Computed values

Compound & Symmetry & System & Functional & Remark & Mean outward displacement of first-shell atoms from the defect site [angstrom] & Greatest distance moved by any host atom [angstrom] \\
\hline
Li$_{2}$BF$_{5}$ & #141 & neutral vacant fluorine site (4-fold site), 32-atom cell & DFT-r2SCAN & - & 0.093 & 0.094 \\
Ga$_{4}$InCuO$_{8}$ & #216 & neutral vacant gallium site, 28-atom cell & DFT-r2SCAN & - & 0.218 & 0.334 \\
SnRh$_{5}$YP$_{2}$ & #123 & neutral vacant phosphorus site, 36-atom cell & DFT-r2SCAN & - & -0.032 & 0.111 \\
Mo$_{4}$Ti$_{2}$Si$_{5}$ & #15 & neutral vacant molybdenum site (8-fold site), 44-atom cell & DFT-r2SCAN & - & -0.100 & 0.233 \\
Pd$_{2}$YbSi$_{2}$ & #139 & neutral vacant silicon site, 25-atom cell & DFT-r2SCAN & - & 0.056 & 0.091 \\
SrRhGe2Si & I4mm & neutral Ge vacancy, 25-atom cell & DFT-r2SCAN & - & 0.102 & 0.155 \\
ZrCo4P2 & P42/mnm & neutral Zr vacancy, 28-atom cell & DFT-PBEsol & - & -0.020 & 0.187 \\
RuTiSi & #62 & neutral titanium on the silicon site, 24-atom cell & DFT-r2SCAN & - & 0.096 & 0.229 \\
Tl$_{2}$Na$_{3}$Br$_{5}$ & #12 & neutral vacant bromine site (6-fold site), 30-atom cell & DFT-r2SCAN & - & -0.046 & 0.376 \\
PtMgAs & #216 & neutral magnesium on the platinum site, 48-atom cell & DFT-r2SCAN & - & 0.152 & 0.247 \\
NiPtNb$_{2}$ & #139 & neutral vacant niobium site, 36-atom cell & DFT-r2SCAN & - & -0.062 & 0.196 \\
ordered Mg$_{0.75}$Zn$_{0.25}$Ga & #2 & neutral magnesium on the gallium site, 32-atom cell & DFT-r2SCAN & - & 0.114 & 0.567 \\
Zr$_{3}$Hf$_{2}$C$_{2}$N$_{3}$ & #8 & neutral vacant zirconium site (next to 3 C and 3 N), 30-atom cell & DFT-r2SCAN & - & 0.134 & 0.147 \\
SnSi3 & C2/m & neutral Sn-on-Si antisite (site 2 of 3), 32-atom cell & DFT-r2SCAN & - & 0.155 & 0.204 \\
Zr$_{4}$Hf$_{3}$N$_{7}$ & #12 & neutral vacant hafnium site (site 1 of 2), 42-atom cell & DFT-r2SCAN & - & 0.107 & 0.114 \\
AuPd$_{14}$Nb & #123 & neutral vacant palladium site (site 2 of 5), 32-atom cell & DFT-r2SCAN & - & -0.017 & 0.036 \\
Pt$_{9}$FeZr$_{2}$ & #123 & neutral vacant platinum site (site 3 of 4), 24-atom cell & DFT-PBEsol & not the ground state & -0.019 & 0.036 \\
AgY$_{5}$Mg$_{4}$ & #123 & neutral vacant yttrium site (site 2 of 3), 40-atom cell & DFT-r2SCAN & - & -0.229 & 0.249 \\
CoIr$_{4}$Ru$_{4}$ & #139 & neutral vacant ruthenium site, 27-atom cell & DFT-r2SCAN & - & 0.001 & 0.029 \\
TiHf$_{2}$N$_{2}$O$_{3}$ & #38 & neutral vacant hafnium site (site 2 of 3), 48-atom cell & DFT-PBEsol & - & 0.064 & 0.271 \\
InY$_{2}$La & #119 & neutral vacant lanthanum site, 36-atom cell & DFT-r2SCAN & - & -0.114 & 0.450 \\
cesium copper tribromide & #139 & neutral vacant bromine site (site 1 of 2), 30-atom cell & DFT-r2SCAN & - & 0.232 & 0.319 \\
ScAg3Al2 & P63/mmc & neutral Al-on-Sc antisite, 36-atom cell & DFT-r2SCAN & - & -0.028 & 0.130 \\
Ti2Mo2S7Te & P3m1 & neutral S vacancy (site 4 of 7), 36-atom cell & r2SCAN+D3(BJ) & - & 0.022 & 0.135 \\
Sn$_{4}$CuAg$_{3}$La$_{2}$ & #115 & neutral vacant tin site (site 1 of 3), 30-atom cell & DFT-PBEsol & - & -0.843 & 0.860 \\
Al$_{6}$Cu$_{2}$IrRu$_{3}$ & #123 & neutral vacant iridium site, 48-atom cell & DFT-r2SCAN & - & -0.121 & 0.121 \\
Cd3ZnSe2Te2 & R3m & neutral Se vacancy (site 1 of 2), 32-atom cell & DFT-r2SCAN & - & -0.287 & 1.031 \\
Al$_{7}$Zn$_{2}$Sr$_{3}$ & #12 & neutral vacant strontium site (16-fold site), 36-atom cell & DFT-r2SCAN & - & -0.038 & 0.174 \\
Rh$_{3}$Ir$_{3}$Ti$_{2}$ & #187 & neutral vacant rhodium site, 24-atom cell & DFT-r2SCAN & - & -0.019 & 0.050 \\
Ga$_{2}$AgSc$_{2}$ & #127 & neutral vacant scandium site, 30-atom cell & DFT-r2SCAN & - & -0.012 & 0.169 \\
Y2Pt9Ag & P4/mmm & neutral Y vacancy, 24-atom cell & DFT-r2SCAN & - & -0.097 & 0.155 \\
Mn$_{3}$V$_{2}$Ta & #123 & neutral tantalum on the vanadium site, 24-atom cell & DFT-r2SCAN & - & 0.027 & 0.042 \\